Compound, Symmetry, Case, Functional, Remark, Result, experimental value
orthorhombic HfRuSi(010) slab, "Pnma, No. 62", 8.1 Å slab, r2SCAN+SOC, -, "near-Fermi-level density of states (DOS, window half-width ≈ 0.2 eV) 0.664 states/eV per atom", -
orthorhombic silica (SiO2), "P212121, No. 19", "point defect Pt_Si (site 1 of 2), 12.5% Pt substitution", DD-PBE0, doubtful, calculated largest gap near EF 4.912 eV, "undoped SiO2 (α-quartz, P3121): band gap = 8.9 eV"
Pb2Si, Fm-3m, -, rSCAN, doubtful, "near-Fermi-level density of states (DOS, window half-width ≈ 0.4 eV) 0.459 states/eV per atom", -
KLiCu2Cl4, I222, "(100) surface, 12.7 Å film", hybrid DFT (HSE06), -, VBM depth below vacuum 6.52 eV, -
rhombohedral Mg4RhPd2Au(11-20) slab, "R-3m, No. 166", 4.5 Å slab, DFT (r2SCAN), -, surface energy γ 1.17 J/m², -
monoclinic LiCu2TaSeS3, "Cm, No. 8", -, WC, -, mixing energy relative to LiCu2TaSe4 and LiCu2TaS4 in the P-42m structure -2.840 meV per atom, -
monoclinic La3NPSb(110) slab, "P21/m, No. 11", 11.5 Å slab, DFT (PBEsol), -, surface energy γ 0.82 J/m², -
Mg2In5Bi, Pbam, "(100) surface, 6.8 Å film", DFT (r2SCAN), -, "near-Fermi-level density of states (DOS, window half-width ≈ 0.2 eV) 0.357 states/eV per atom", -
monoclinic magnesium metagermanate (MgGeO3), "P21/m, No. 11", "2D sheet, 1 monolayer", HSE06+D3, -, conduction band minimum below the vacuum level 3.39 eV, -
monoclinic Mo6MnTe6, "C2/m, No. 12", -, r2SCAN+rVV10, not the ground state, lattice parameter a 17.85 Å; b lattice parameter 4.549 Å; cell length c 9.332 Å, -
trigonal Zn2SnGeW2O12, "P-3, No. 147", -, GW (G0W0 from r2SCAN), -, calculated bandgap 3.89 eV, -
RuTlOCl4, C2/m, -, r2SCAN+rVV10, -, V/N 20.9 Å³ per atom, -
tetragonal Pt3AgZn2, "P4/mmm, No. 123", -, DFT (r2SCAN), -, lattice parameter a 2.854 Å; cell length c 10.96 Å, -
Hf3Ni2Si4, C2/m, "(110) surface, 10.7 Å film", hybrid DFT (HSE06), doubtful: it includes the strain energy of another functional's geometry, surface energy γ 1.98 J/m², -
tetragonal TiVSn(001) slab, "I4/mmm, No. 139", 21.4 Å slab, HSE12s, doubtful: it includes the strain energy of another functional's geometry, surface energy γ 0.99 J/m², -
rhombohedral CaScSe2, "R-3m, No. 166", -, DFT (PBEsol), -, "near-Fermi-level density of states (DOS, window half-width ≈ 0.2 eV) 0.459 states/eV per atom; avg. Fermi velocity vF 4.913 10⁵ m/s", -
monoclinic ZnSbN, "Cm, No. 8", -, rVV10, -, lattice parameter a 8.020 Å; b lattice parameter 3.337 Å; cell length c 10.96 Å, -
tetragonal Ag3Cu7(110) slab, "P4mm, No. 99", 3.9 Å slab, DFT (PBEsol), doubtful, "near-Fermi-level density of states (DOS, window half-width ≈ 0.2 eV) 0.288 states/eV per atom", -
tetragonal SmCo2Ge2(101) slab, "I4/mmm, No. 139", 11.0 Å slab, DFT (PBEsol), -, surface energy γ 1.80 J/m², -
Hg2Zn4SeTe5, P3m1, "neutral O interstitial, 36-atom cell", r2SCAN+D3(BJ), -, calculated largest gap near EF 0.393 eV; calculated energy gap between occupied and unoccupied states 0.393 eV, -
orthorhombic Ta2Nb3Au, "Cmmm, No. 65", -, SevenNet-l3i5 (machine-learned potential), -, V/N 18.3 Å³ per atom, -
cubic PdSbF6, "Fm-3m, No. 225", "point defect Pb_Sb, site fraction 1/4", DFT (PBEsol), -, "near-Fermi-level density of states (DOS, window half-width ≈ 0.4 eV) 0.343 states/eV per atom", -
monoclinic Cd3MgZn2Se5Te, "Cm, No. 8", -, DFT (PBEsol), -, formation energy per atom -0.65 eV per atom, -
orthorhombic SrAg2Al2, "Cmme, No. 67", "point defect Ge_Al (4-fold site), site fraction 1/12", hybrid DFT (HSE06), -, ΔE_sub 0.04 eV, -